{"compound": "tetragonal HfO2:Sc,Mo (P42/nmc, 6.25% Sc and 3.12% Mo relative to all cations)", "system": "zero stress, one Hf29Sc2MoO64 special quasirandom structure (SQS)", "method": "r2SCAN+rVV10", "Q_Bader(Sc), mean [e]": 2.14, "Q_Bader(Hf), mean [e]": 2.74, "Q_Bader(Mo), mean [e]": 2.81, "Q_Bader(O), mean [e]": -1.35}
{"compound": "α-cristobalite SiO2(101) with 4.9 single silanols per nm²", "system": "Cl atom (in ClHO2V; bonded to V) of the adsorbed product of the step O-VOCl2* + H2O → O-VOCl(OH)* + HCl (earlier: VOCl3 binds at O-H and loses Cl as HCl), coverage 0.61 per nm²", "method": "HSE06 ΔSCF on r2SCAN+rVV10 geometries", "remark": "its lab check passed, but had no case like this; the product may have lower forms", "Cl 2p3/2 core-level binding energy (CLBE, from the surface's pre-adsorption vacuum level, aligned to one measured peak) [eV]": 205.18}